Simulation summary

## Zr2TaSi2 (P4/mbm)
DFT-r2SCAN results
modulus of rigidity (G): 116 GPa
modulus of elasticity in tension: 282 GPa

## tetragonal yttrium pyrogermanate
G0W0 with spin-orbit coupling results
calculated bandgap: 6.7 eV

## silver tantalate (AgTaO3) (C2/m), (001) surface
DFT-r2SCAN results
surface formation energy: 0.7 J/m2

## Tb2Ir3Si(10-12) slab (P6_3/mmc)
DFT-r2SCAN results
work function: 3.1 eV

## RaCu2ThS4 (P21)
DFT-r2SCAN results
lowest energy change on exchanging the positions of two dissimilar atoms: 0.26 eV

## K2PbTi2O6 (I4/mmm)
DD-r2SCANH with spin-orbit coupling results
bandgap difference (lowest direct − fundamental, DD-r2SCANH): 0.00 eV

## ScTiO3(102) slab (Pnma)
DFT-r2SCAN results
surface formation energy: 1.6 J/m2

## Sc3AsS3 (Pm-3m)
DFT-r2SCAN results
magnetic moment: 0.0 Bohr magnetons per atom

## Cs2Cd6Te7 (P4_2nm)
r2SCAN+rVV10 results
magnetic moment: 0.0 Bohr magnetons per atom

## CaSnGeO5 (C2/c)
DFT-HSE06 results
calculated minimum vertical gap between the valence and conduction bands: 4.54 eV
calculated energy gap including spin-orbit interaction: 4.53 eV
D_calc: 5.01 g/cm^3
E_compound − E_competing phases: -16 meV atom⁻¹

## Ba (Im-3m)
r2SCAN+rVV10 results
magnetic moment: 0.0 Bohr magnetons per atom

## GeB4O7(110) slab (Pmn2_1)
DFT-r2SCAN results
surface formation energy: 0.6 J/m2

## BaAs (P-62m)
DFT-r2SCAN results
volume: 36 Å^3/atom

## Zr7MoB16 (P6/mmm)
DFT-r2SCAN results
magnetic moment: 0.0 Bohr magnetons per atom

## Li8Ga(110) slab (I4/mmm)
DFT-r2SCAN results
surface formation energy: 0.5 J/m2

## NbIrSn (F-43m), (111) surface
DFT-r2SCAN results
remark: may be polar
surface formation energy: 2.0 J/m2

## CaMgZn2(NH2)3F5 (P1)
DFT-HSE06 results
formation energy from the elements: -1.6 eV atom⁻¹

## keatite (silica)
DFT-r2SCAN results
clamped-ion permittivity ε∞ computed with the r2SCAN functional: 2.27
lab value: SiO2 (amorphous): electronic permittivity = 2.15 (high-frequency dielectric constant)

## Ga2Se5 (C2)
r2SCAN+rVV10 results
modulus of rigidity (G): 14 GPa
modulus of elasticity in tension: 33 GPa

## AgTa2S4 (P6_3/mmc)
r2SCAN+rVV10 results
formation energy from the elements: -1.0 eV atom⁻¹

## Ca6VO8 (Fm-3m)
r2SCAN+U results
D_calc: 3.36 g/cm^3
E_compound − E_competing phases: 28 meV atom⁻¹

## MS2-LiB (P63/mmc)
r2SCAN+rVV10 results
magnetic moment: 0.0 Bohr magnetons per atom

## AgCuWTe4 (I222)
r2SCAN+rVV10 results
D_calc: 6.96 g/cm^3
E_compound − E_competing phases: 72 meV atom⁻¹
cohesive energy (E_coh): 3.69 eV atom⁻¹

## Ti5PtB8 (Pmmm)
DFT-r2SCAN results
formation energy from the elements: -1.1 eV atom⁻¹